Simulation summary

Formula, Symmetry, System, experiment, Method, Remark, Result
B2 CuPd, Pm-3m, "Ru at the Cu position (Ru_Cu), 1 of 16 replaced", -, PBEsol, -, DOS within ~0.4 eV of EF 0.828 states/eV per atom; DOS spin polarization near EF -3.52 %; total magnetization of the cell 3.05 Bohr magnetons; highest spin magnetic moment among all atomic sites 1.667 Bohr magnetons
ScPdIn2, C2/m, "(110) surface, 6.7 Å film", -, HSE12, -, WF 4.02 eV
Al8CuRh2, C2/m, "Ge at the Al position (Ge_Al) (13-fold site), 1 of 24 replaced", -, LDA, doubtful: it includes the strain energy of another functional's geometry, energy of substitution 0.35 eV
Ag10TiHf, I4/mmm, -, -, LDA, -, DOS within ~0.4 eV of EF 0.580 states/eV per atom
lithium metatitanate, C2/c, -, Li2TiO3 (A): formation enthalpy -1670.7 kJ/mol (298 K), PBEsol, -, ΔHf -2.74 eV per atom
Al5In3PAs7, Pm, "neutral P self-interstitial (P_i), 32-site supercell, all Δμ = 0 relative to the elemental phases", -, SCAN, doubtful: it includes the strain energy of another functional's geometry, E_f 3.09 eV
In2Au3Pt, C2/m, -, -, HSE06, -, computed band gap Eg 0.00 eV
(10-11)-oriented Ni8Ta5 surface, R-3m, 12.2 Å thick layer, -, vdW-DF3-opt2, -, WF 4.77 eV
HfZrS2Se2, P2/m, -, -, SCAN0, -, computed largest eigenvalue gap in the neighborhood of the Fermi level 2.081 eV; computed energy gap between occupied and unoccupied states 2.081 eV
(11-20)-oriented Zn2BeSeTe2 surface, P3m1, 10.2 Å thick layer, -, HISS, -, valence band maximum below the vacuum level 6.18 eV
LiH2N, -, "neutral Li-site vacancy (V_Li) in a sheet, 48-atom simulation cell", -, LAK, doubtful, WF 4.94 eV
Pd3Ge4, R-3m, "Co at the Pd position (Co_Pd) (next to 7 Ge and 1 Pd), 1 of 12 replaced", -, r²SCAN, -, lattice constant a 3.911 angstrom; lattice constant c 27.02 angstrom; mean dopant-site bond length (CN = 8) 2.447 angstrom; atomic volume change ΔΩ/Ω0 -2.063 %